Calculated properties

## orthorhombic Ba$_{4}$CaPtCd$_{2}$ [Fmmm]
r2SCAN results
net magnetic moment: 0.00 μB/atom

## Ac2MnPoO6 [Fm-3m]
PBE+U results
net magnetic moment: 0.00 μB/atom

## tetragonal LiFeP [P4/nmm]
r2SCAN+rVV10 results
net magnetic moment: 0.00 μB/atom

## tetragonal SrCoRhSi$_{2}$ [I$\bar{4}$m2]
r2SCAN results
net magnetic moment: 0.00 μB/atom

## hexagonal BaRu$_{2}$O$_{6}$ [P6$_{3}$/mcm]
r2SCAN results
net magnetic moment: 0.00 μB/atom

## beta-sodium metavanadate
r2SCAN+rVV10 results
net magnetic moment: 0.00 μB/atom

## LaNiSi [I41md]
r2SCAN results
net magnetic moment: 0.00 μB/atom

## Li2 Pb6 Pr1 [F-43m, no. 216]
r2SCAN results
remark: 4f moments left out
net magnetic moment: 0.00 μB/atom

## tetragonal ZrTiRh$_{4}$Sn$_{2}$ [P4/mmm]
r2SCAN results
net magnetic moment: 0.00 μB/atom

## orthorhombic ZnFeO$_{2}$ [Fdd2]
r2SCAN+U+rVV10 results
net magnetic moment: 0.00 μB/atom

## monoclinic V$_{2}$SIBr [P2/m]
r2SCAN+rVV10 results
net magnetic moment: 0.00 μB/atom

## Cs2ZnSi2P4 [C222]
r2SCAN+rVV10 results
net magnetic moment: 0.00 μB/atom